When oxygen-vacancy–hydrogen complex near the interface of an amorphous HfO2 film on amorphous In2O3 (in the amorphous In2O3, 6.5 Å away from interface 1) is calculated with HISS (remark: one site in one model; one charge is only metastable; the glass itself may hold the carrier; the passivant doesn't stay bonded at the defect; a nearby site is lower; a lower state of another sort isn't counted; its depth differs with its charge; the same calculation in HSE06 missed its lab check), the Et − Ev (+3/+1), a-In2O3 is 3.35 eV.